Simulation summary

HfNbSnC (P63mc, no. 186) by DFT (r2SCAN) -> shortest Nb–C bond length 2.23 Å, shortest Hf–C bond length 2.25 Å, shortest Nb–Sn bond length 2.97 Å
Ca2In8Al (P4/mmm, no. 123) by DFT (r2SCAN) -> atomic volume 25.7 Å³/atom
NaLi2TiBr6 (P1, no. 1) by r2SCAN+U+rVV10 -> magnetization 0.047 T
(N2H6)2(N2H5)2(P6O18) (P-1, no. 2) by r2SCAN+rVV10 -> electron effective mass m_e* at 20° to [101] 0.59 m_0, electron effective mass m_e* at 7° to [1−10] 0.63 m_0, electron effective mass m_e* at 4° to [11−1] 1.2 m_0
Y6Rh2AsTe3 (C2/m, no. 12) by r2SCAN+rVV10 -> number of electrons in occupied 4d states per Y atom 1.9, occupied Y 4d band center relative to the Fermi level -2.74 eV, number of electrons in occupied 4d states per Rh atom 8.5, occupied Rh 4d band center relative to the Fermi level -2.46 eV, number of electrons in occupied 4s states per As atom 1.5, occupied As 4s band center relative to the Fermi level -10.97 eV
(NH4)2Co(H2P2O7)2·2H2O (P-1) by hybrid DFT (HSE06) -> largest sphere-integrated Co moment magnitude 2.65 μB
Ba2CmRuO6 (Fm-3m, no. 225) by r2SCAN shifted to the HSE06 gap -> static index of refraction (electronic only) 2.58, electronic part of the relative permittivity (ε_el) 6.66, optical constant n at 589 nm 2.45, direct optical absorption onset E_onset at 1 μm⁻¹ 1.65 eV, theoretical energy difference ΔE (absorption onset minus band gap) 0.16 eV, direct optical absorption onset E_onset at 10 μm⁻¹ 1.70 eV
Mg2MnSbO6 (P1, no. 1) by r2SCAN+U -> net magnetization 0.00 Bohr magnetons per atom
MnCo2Pt8 (C2/m, no. 12) by DFT (r2SCAN) -> average QTAIM charge of Mn 1.11 e, average QTAIM charge of Co 0.70 e, average QTAIM charge of Pt -0.31 e
CsScGeSe3 (P21/m, no. 11) by r2SCAN+rVV10 -> number of electrons in occupied 4p states per Se atom 4.7, mean energy of the filled selenium 4p states measured from the valence band edge -2.51 eV
CrRh (Pmma) by DFT (r2SCAN) -> reflectance at 450 nm 62 %, reflectance at 550 nm 60 %, reflectance at 633 nm 64 %, reflectance at 650 nm 65 %
SmZnPO (R-3m, no. 166) by DFT (r2SCAN) -> Pugh ratio (K/G) 1.80, longitudinal acoustic velocity 5.43 km s⁻¹, transverse sound velocity 3.07 km s⁻¹, average speed of sound 3.41 km s⁻¹, T_D 394 K, minimal lattice thermal conductivity (k_min) 0.97 W/(m·K)
Na3Y3HfSe8 (R-3m, no. 166) by r2SCAN+rVV10 -> m_e* (∥ ab) 0.49 m_0, electron m* (∥ c) 1.9 m_0
UO2(O2)·4H2O (C2/c, no. 15) by hybrid DFT (HSE06) -> theoretical minimum direct energy gap 4.23 eV, theoretical band gap including spin-orbit coupling 4.02 eV, theoretical direct gap E_g,dir with spin-orbit coupling included 4.02 eV
Rb2CoI4 (P21/m, no. 11) by r2SCAN+U+rVV10 -> Pugh ratio (K/G) 2.50, longitudinal acoustic velocity 2.07 km s⁻¹, transverse sound velocity 1.05 km s⁻¹, average speed of sound 1.18 km s⁻¹, T_D 101 K, minimal lattice thermal conductivity (k_min) 0.19 W/(m·K)
Sr5Ga2Sn (I4/mcm) by DFT (r2SCAN) -> Sr 4d projected DOS at the Fermi level (states/eV per Sr atom) 0.44, Ga 4s projected DOS at the Fermi level (states/eV per Ga atom) 0.008, Ga 4p projected DOS at the Fermi level (states/eV per Ga atom) 0.64, Sn 5s projected DOS at the Fermi level (states/eV per Sn atom) 0.006, Sn 5p projected DOS at the Fermi level (states/eV per Sn atom) 0.34